Simulation summary

interstitial C near the SiO2/4H-SiC interfaces on both polar faces (model 3), C-face 4H-SiC(000-1)/SiO2 interface 2, 5.4 Å on the 4H-SiC side, 1 C + 2 Si coordination for charge +2, 4 Si coordination for charge -2 / TASK (remark: one site in one model; the same calculation in HSE06 missed its lab check) / thermodynamic transition level ε(+2/+1) relative to the 4H-SiC valence band maximum: 0.67 eV / thermodynamic transition level ε(+1/0) relative to the 4H-SiC valence band maximum: 1.33 eV / thermodynamic transition level ε(0/-1) relative to the 4H-SiC valence band maximum: 2.47 eV